With DFT (r2SCAN), we obtain for Ti8O2N3 (space group No. 12) an intraband plasma frequency of 2.57 eV, a root-mean-square Fermi velocity of 2.28 ×10⁵ m/s, a λ × ρ_0 of 17.8 ×10⁻¹⁶ Ω m², a plasma frequency along the direction where it is lowest of 2.21 eV, a largest principal plasma frequency of 2.95 eV and a ρλ along the most favorable axis of 13.9 ×10⁻¹⁶ Ω m². Calculations on Ba2Pt6SnSi (space group No. 12) with DFT (r2SCAN) yield an intraband plasma frequency of 3.25 eV, a root-mean-square Fermi velocity of 6.01 ×10⁵ m/s, a λ × ρ_0 of 29.3 ×10⁻¹⁶ Ω m², a plasma frequency along the direction where it is lowest of 2.78 eV, a largest principal plasma frequency of 3.64 eV and a ρλ along the most favorable axis of 24.1 ×10⁻¹⁶ Ω m².